Simulation summary

HfMoGe2 (Pmmn, orthorhombic), in the unit cell of HfTiGe2 / revPBE / DOS within ~0.4 eV of EF 0.659 states/eV per atom
SbB7N8 (P-6m2, hexagonal), in the unit cell of AlB7N8 / PBE+D3(BJ) / DOS within ~0.4 eV of EF 0.060 states/eV per atom
ordered Hf0.5Ti1.5N (Pmn21, orthorhombic), +2.4% (001) biaxial strain / WC / DOS within ~0.4 eV of EF 0.551 states/eV per atom
ThGa (Pnma, orthorhombic), uniaxial strain ∥ [001]: -1.5% / DFT (r2SCAN) / DOS within ~0.4 eV of EF 0.830 states/eV per atom / E_strained − E_unstrained 2.159 meV/atom / σ_uniaxial (tensile > 0) -1.790 GPa
ordered Nb0.75Ta0.25O2 (C222, orthorhombic), at p = 8 GPa / DFT (r2SCAN) (remark: doubtful: the average over energy may be far from the value at the Fermi level itself, and can even change the other way) / DOS within ~0.4 eV of EF 0.167 states/eV per atom
Co4GeSi3 (P21), +1.5% uniaxial strain along [001] / DFT-PBEsol / DOS within ~0.4 eV of EF 0.377 states/eV per atom / E_strained − E_unstrained 2.145 meV/atom / σ_uniaxial (tensile > 0) 4.254 GPa
Ti2NbN3 (C2/m) / DFT-PBE / DOS within ~0.4 eV of EF 0.437 states/eV per atom
Ta3Nb2VN6 (Pm), -2% biaxial strain in the (100) plane / DFT-PBE / DOS within ~0.4 eV of EF 0.118 states/eV per atom / E_strained − E_unstrained 19.29 meV/atom / ⟨σ∥⟩ (tension positive) -14.82 GPa
ZrMoSe2Te2 (Pm, monoclinic), in the unit cell of TiMoSe2Te2 / PBE+D3(BJ) / DOS within ~0.4 eV of EF 0.640 states/eV per atom
TaRuS4 (P21/c, monoclinic), at p = 5 GPa / DFT-PBE / DOS within ~0.4 eV of EF 0.475 states/eV per atom
Nb2CN (Pm) / optB86b-vdW / DOS within ~0.4 eV of EF 0.370 states/eV per atom
Ni11Ge2Te4 (P4mm, tetragonal), at p = 4 GPa / DFT (LDA) / DOS within ~0.4 eV of EF 0.686 states/eV per atom